First-principles data

SeO2 (P41212) by G0W0 with spin-orbit coupling → calculated bandgap energy 4.3 eV
orthorhombic Be$_2$PoTe (Pmc2$_1$, #26) by r2SCAN+rVV10 → K$_0$ 56 GPa
Be3TaN3 (P-6m2), (0001) surface by r²SCAN → E$_{surf}$ 1.9 J m-2
orthorhombic FeNiAs$_2$ (Pmc2$_1$, #26), spin-unpolarized by r²SCAN → average volume per atom 13 Å^3/atom